Calculations on substitutional germanium on the aluminum site in tetragonal LaAg6Al2 (P4/mmm) (1 out of 8) with PBEsol yield a substitution energy E_sub of -0.41 eV. Calculations on trigonal CoAuIn (P3m1) with PBEsol yield an a-axis length of 4.434 Å, a unit-cell edge length c of 5.563 Å, a volumetric mass density of 13.00 g/cm3, a mean nearest-neighbor separation of 2.666 Å and a shortest interatomic distance of 2.645 Å. Calculations on a neutral Al-on-Ag antisite (next to 8 Ag and 4 Al) in AgAl (C2/m) (24-atom cell, Ag-rich) with HSE06 (remark: doubtful: it includes the strain energy of another functional's geometry) yield a defect formation enthalpy ΔHf of 0.46 eV. Calculations on a (110)-oriented surface of cubic Rb2NaRhF6 (Fm-3m) (9.0 Å thick) with PBEsol yield an electron affinity (EA) of 3.51 eV. Calculations on substitutional copper on the cadmium site in monoclinic MgCd2ZnO4 (C2/m) (1 out of 8) with PET-OMat-S (machine-learned potential) yield a substitution energy E_sub of 1.48 eV. With HISS, we obtain for a neutral F interstitial in Hg2Zn2Se3Te (P-4m2) (32-atom cell) a computed largest spacing between adjacent energy levels near the Fermi level of 0.489 eV and a max. atomic spin moment ms of 0.333 μ_B. With PET-MAD-S 1.6 (machine-learned potential), we obtain for neutral interstitial lanthanum in trigonal La2Cu6P3 (P31m) (supercell size: 33 atoms, reference: pure elements) a defect formation enthalpy ΔHf of 3.85 eV. With HSE03, we obtain for orthorhombic Ca2MgO3 (Immm) a computed lowest direct band-gap energy E_dir of 5.615 eV. Calculations on a neutral Al interstitial in LaGa3Al (I4mm) (25-atom cell, from the pure elements) with MACE-MPA-0 (machine-learned potential) yield a defect formation enthalpy ΔHf of 2.71 eV. With r²SCAN, we obtain for a neutral oxygen vacancy (site 2 of 2) in tetragonal IrAl2O6 (P42/mnm) (36-atom simulation cell) a density of states within about 0.4 eV of the Fermi energy of 0.432 states/eV per atom. Calculations on a (100)-oriented surface of tetragonal Hf3Si2 (P4/mbm) (14.0 Å thick) with HSE06 yield a density of states within about 0.2 eV of the Fermi energy of 0.516 states/eV per atom. With SCAN+rVV10, we obtain for a (101)-oriented surface of tetragonal Y3PdCu2 (P4/mmm) (9.8 Å thick) a density of states within about 0.2 eV of the Fermi energy of 0.860 states/eV per atom. Calculations on hexagonal Pt6Pd2Cu (P-6m2) with r²SCAN yield a density of states within about 0.4 eV of the Fermi energy of 1.205 states/eV per atom. With HISS, we obtain for substitutional aluminum on the zinc site in tetragonal AgZnGa (I4mm) (1 out of 9) a density of states within about 0.4 eV of the Fermi energy of 0.202 states/eV per atom. With HSE03, we obtain for a (11-20)-oriented surface of trigonal ordered Cd0.5Hg0.5Te (P3m1) (6.9 Å thick) an ionization potential of 5.66 eV. Calculations on the (001) surface of BaMgAg (Pnma) (13.5 Å film) with PBEsol yield a density of states within about 0.2 eV of the Fermi energy of 0.779 states/eV per atom. Calculations on substitutional manganese on the indium site (site 2 of 2) in InVO4-I (1 out of 4) with optB88-vdW yield a M_tot per cell of 4 μ_B and a max. atomic spin moment ms of 3.487 μ_B. Calculations on a (100)-oriented surface of tetragonal Ti4CrGa3 (I4/mmm) (8.5 Å thick) with PBEsol yield a density of states within about 0.2 eV of the Fermi energy of 0.946 states/eV per atom. Calculations on InAgCu6Ni4Sn4 (C2/m) with AM05 (remark: doubtful: it includes the strain energy of another functional's geometry) yield a mixing enthalpy with respect to R-3m AgCu3Ni2Sn2 and R-3m InCu3Ni2Sn2 of 26.47 meV/atom. With PBEsol, we obtain for a (100)-oriented surface of tetragonal BeHg3S4 (I-42m) (5.6 Å thick) an ionization potential of 6.06 eV. With r²SCAN, we obtain for the (001) surface of ScAsSe (Pnma) (18.1 Å film) a γ_surf of 0.66 J/m^2. Calculations on Ta2VFe (P4/mmm) with r²SCAN (remark: doubtful) yield a density of states within about 0.4 eV of the Fermi energy of 0.759 states/eV per atom, a spin polarisation of the electronic states near the Fermi level of -14.17 % and a max. atomic spin moment ms of 1.436 μ_B. With rMS-RPBEl, we obtain for substitutional gallium on the chromium site in AlB2-type CrB2 (P6/mmm) (1 out of 8) (remark: doubtful: it includes the strain energy of another functional's geometry) a substitution energy E_sub of 3.05 eV. Calculations on a (100)-oriented surface of tetragonal AgCl (P42/mnm) (3.5 Å thick) with LDA yield a γ_surf of 0.19 J/m^2. Calculations on a (100)-oriented surface of tetragonal LaCoGeN (P4/nmm) (7.6 Å thick) with r²SCAN+rVV10 yield a density of states within about 0.2 eV of the Fermi energy of 0.370 states/eV per atom. With r²SCAN, we obtain for substitutional iron on the tantalum site in trigonal TaSi2 (P3112) (1 out of 9) an a-axis length of 4.726 Å, a unit-cell edge length c of 6.544 Å, a ⟨dNN⟩ (dopant site, 10-fold coordination) of 2.631 Å and a ΔV_atom/V_atom of -2.133 %. With PET-OMAD-S (machine-learned potential), we obtain for Sr6As3P (Cm) a compression modulus of 34 GPa. Calculations on a thin (010)-oriented layer of Ru3Ga2Al (~13 Å slab cut parallel to the {110} planes of the cubic parent structure) with PBEsol yield a work function φ of 4.78 eV. With r²SCAN, we obtain for the (010) surface of Mg2Ir2Al (Immm) (8.3 Å film) a mean nearest-neighbor separation of 2.512 Å, a slab thickness between the outermost nuclei of 7.705 Å and a shortest interatomic distance of 2.348 Å. With TM, we obtain for substitutional silicon on the platinum site (4-fold site) in monoclinic Pd3Pt2NiGe3 (Pm) (1 out of 8) a density of states within about 0.4 eV of the Fermi energy of 0.283 states/eV per atom. With MACE-MPA-0 (machine-learned potential), we obtain for a (100)-oriented surface of orthorhombic ordered Ta0.5Nb0.5Mo (Cmm2) (9.5 Å thick) a γ_surf of 2.97 J/m^2. Calculations on a (100)-oriented surface of orthorhombic Sr3As2 (Immm) (9.1 Å thick) with mTASK yield an electron affinity (EA) of 0.97 eV.